Compound, Space group, Functional, Result
RhB, P63/mmc, r²SCAN, "phonon-limited resistivity at 300 K along the best direction in r2SCAN, with any correction for spin-orbit coupling 5.75 μΩ cm"
KNdO2, R-3m, HSE, lattice thermal conductivity in its best direction at 300 K by the Boltzmann equation in HSE06 7.99 W/(m K)
Li2MgTiO4, I-4m2, DD-r2SCANH, excess of the least direct gap over the band gap by DD-r2SCANH 0.04 eV
La4N3F, Cmmm, r2SCAN with the coupling to phonons, "Sommerfeld coefficient γ in r2SCAN, with any correction for spin-orbit coupling 9.12 mJ/(mol K²)"